Calculated properties

When the exchange reaction SiH₂I₂(g) + Al(C₂H₅)₃(g) → SiH₂ICH₂CH₃(g) + Al(C₂H₅)₂I(g) is calculated with transition-state theory with Eckart tunneling on ωB97M-V//ωB97X-D3(BJ) (remark: not checked against measurements), the log10 of the high-pressure-limit rate constant (cm³ molecule⁻¹ s⁻¹) at 100 °C is -24.1, the log10 of the high-pressure-limit rate constant (cm³ molecule⁻¹ s⁻¹) at 200 °C is -22.5, the log10 of the high-pressure-limit rate constant (cm³ molecule⁻¹ s⁻¹) at 300 °C is -21.3 and the log10 of the high-pressure-limit rate constant (cm³ molecule⁻¹ s⁻¹) at 400 °C is -20.5.
We ran transition-state theory with Eckart tunneling on PBE0-D3(BJ)//ωB97X-D3(BJ) on the gas-phase proton-transfer reaction CoCl₂ + HCOOH → Co(HCOO)Cl + HCl (remark: the same calculation in ωB97M-V missed its lab check on rates; overstated, as the saddle lies below the reactants) and found that its log10 of the high-pressure-limit rate constant (cm³ molecule⁻¹ s⁻¹) at 100 °C is -10.8, its log10 of the high-pressure-limit rate constant (cm³ molecule⁻¹ s⁻¹) at 200 °C is -11.0, its log10 of the high-pressure-limit rate constant (cm³ molecule⁻¹ s⁻¹) at 300 °C is -11.3 and its log10 of the high-pressure-limit rate constant (cm³ molecule⁻¹ s⁻¹) at 400 °C is -11.5.